Calculated properties

Q: What does HISS give for an O_3≡Si• defect near the interface of SiO2 on the polar faces of 4H-SiC (4.6 Å into the amorphous SiO2 from interface 1, the Si face, (0001), of 4H-SiC against SiO2, total charge 0, reaction: Si• + H2O → Si-OH + H) (remark: one path at one site in one model; a higher saddle may be missing; not checked against measurements)?
A: The activation barrier in the forward direction is 0.88 eV and the Ea,rev is 1.48 eV.

Task: estimate the r2SCAN+rVV10 result for a regular Ga-O bond near the interface of amorphous Al2O3 on amorphous InGa3Zn2O8 (0.9 Å into the amorphous InGa3Zn2O8 from interface 2, total charge 0, reaction: Ga-O + H2 → Ga-H + H-O) (remark: one path at one site in one model; not checked against measurements).
Answer: activation barrier in the forward direction 0.98 eV, Ea,rev 0.29 eV and reaction energy, ΔE 0.69 eV

Q: What does HISS give for an O vacancy near the interface of amorphous HfO2 on amorphous InGaZnO4 (0.7 Å into the amorphous HfO2 from interface 2, total charge +2, reaction: H in the O vacancy + H on a nearby anion → the vacancy + H2) (remark: one path at one site in one model; the reactants have a lower arrangement; not checked against measurements)?
A: The activation barrier in the forward direction is 0.51 eV and the reaction energy, ΔE is 0.13 eV.

Q: What does r2SCAN give for an N dangling bond (backed by two Si) near the interface of Si2N2O on Si(001) (4.6 Å into the amorphous Si2N2O from interface 1, total charge 0, reaction: N-H + H′2 → N-H′ + HH′) (remark: one path at one site in one model; more than one step, with one saddle converged; not checked against measurements)?
A: The activation barrier in the forward direction is 1.61 eV and the Ea,rev is 1.61 eV.

Q: What does HISS give for a Ga dangling bond with two Sb and one O back-bond near the Al2O3/Ga-terminated GaSb(001) interface (0.2 Å into the GaSb from interface 1, the upper cation-terminated (001) face of GaSb against Al2O3, total charge 0, reaction: Ga• + H2 → Ga-H + H) (remark: one path at one site in one model; the released atom ends up bonded, not free; not checked against measurements)?
A: The activation barrier in the forward direction is 1.50 eV.

Q: What does r2SCAN give for a regular Si-Si bond near the interface of Si4O5N2 on Si(001) (0.1 Å into the amorphous Si4O5N2 from interface 2, total charge 0, reaction: Si-Si + HF → Si-F + H-Si) (remark: one path at one site in one model; the reactants have a lower arrangement; not checked against measurements)?
A: The activation barrier in the forward direction is 1.41 eV and the reaction energy, ΔE is 0.37 eV.

Q: What does RPBE give for a threefold-coordinated Ge atom with one dangling bond and three Ge neighbours, near the interface between GeO2 and Ge(001) (0.9 Å into the Ge from interface 1, total charge 0, reaction: Ge-H + HF → Ge-F + H2) (remark: one path at one site in one model; not checked against measurements)?
A: The activation barrier in the forward direction is 1.58 eV, the Ea,rev is 1.36 eV and the reaction energy, ΔE is 0.22 eV.

Task: estimate the HISS result for a Si dangling bond (backed by two Si and one Ge, a model of the Pb1 centre) near the interface of Si0.75Ge0.25(001)/SiO2 interface with Si0.75Ge0.25 pseudomorphically strained to Si (1.0 Å into the Si0.75Ge0.25 from interface 1, total charge 0, reaction: Si-H → bare Si + H in a nearby bond) (remark: one path at one site in one model; the same calculation in HSE06 missed its lab check).
Answer: activation barrier in the forward direction 2.94 eV, Ea,rev 0.74 eV and reaction energy, ΔE 2.20 eV

Q: What does HSE06 give for an O vacancy near the interface of amorphous HfO2 on amorphous InGa3Zn2O8 (2.0 Å into the amorphous HfO2 from interface 2, total charge +1, reaction: H in the O vacancy → the vacancy + H on a nearby anion) (remark: one path at one site in one model; may include a change elsewhere in the stack; not checked against measurements)?
A: The activation barrier in the forward direction is 2.35 eV.

Task: estimate the HISS result for a Si dangling bond (backed by three Si) near the interface of Al2O3 on Si(001) (0.5 Å into the Si from interface 2, the lower (001) face of Si against Al2O3, total charge 0, reaction: Si• + H2O → Si-OH + H) (remark: one path at one site in one model; the released atom ends up bonded, not free; an end point may not be fully relaxed; the path dips below its start; not checked against measurements).
Answer: activation barrier in the forward direction 1.01 eV

Q: What does HISS give for Si dangling bond back-bonded to two Si and one O near the SiO2/Si(001) interface (1.2 Å into the Si from interface 1, total charge 0, reaction: Si-H + H′2 → Si-H′ + HH′) (remark: one path at one site in one model; the same calculation in HSE06 missed its lab check)?
A: The activation barrier in the forward direction is 2.23 eV, the Ea,rev is 1.69 eV and the reaction energy, ΔE is 0.54 eV.

Q: What does HISS give for an N vacancy near the interface of Al2SiO5 on GaN(0001) (1.5 Å into the GaN from interface 1, the Ga face, (0001), of GaN against Al2SiO5, total charge +2, reaction: H in the N vacancy → the vacancy + H on a nearby anion) (remark: one path at one site in one model; not checked against measurements)?
A: The activation barrier in the forward direction is 2.44 eV, the Ea,rev is 1.48 eV and the reaction energy, ΔE is 0.96 eV.

Task: estimate the HSE06 result for a Ge dangling bond (backed by two Si and one Ge) near the interface of SiO2 on relaxed Si0.25Ge0.75(001) (1.4 Å into the Si0.25Ge0.75 from interface 1, total charge +1, reaction: Ge-H + H on an anion → bare Ge + H2) (remark: one path at one site in one model; the reactants have a lower arrangement; this method missed its lab check).
Answer: activation barrier in the forward direction 0.15 eV and reaction energy, ΔE -0.27 eV

Task: estimate the RPBE result for a Si dangling bond (backed by two Si and one O) near the interface of HfO2 on Si(001) (0.4 Å into the Si from interface 1, the upper (001) face of Si against HfO2, total charge 0, reaction: Si• + H2 → Si-H + H) (remark: one path at one site in one model; the released atom ends up bonded, not free; the same calculation in HSE06 missed its lab check).
Answer: activation barrier in the forward direction 0.82 eV

Task: estimate the r2SCAN+rVV10 result for a vacant O site near the amorphous HfO2/monolayer MoS2 interface (1.1 Å into the amorphous HfO2 from interface 1, total charge +1, reaction: H in the O vacancy → the vacancy + H on a nearby anion) (remark: one path at one site in one model; may include a change elsewhere in the stack; not checked against measurements).
Answer: activation barrier in the forward direction 0.94 eV

Q: What does HSE06 give for near-interfacial V_O in an amorphous La2O3/SiO2 bilayer, both layers amorphous (2.4 Å into the amorphous La2O3 from interface 1, total charge +1, reaction: H in the O vacancy → the vacancy + H on a nearby anion) (remark: one path at one site in one model; may include a change elsewhere in the stack; not checked against measurements)?
A: The activation barrier in the forward direction is 2.54 eV, the Ea,rev is 0.86 eV and the reaction energy, ΔE is 1.69 eV.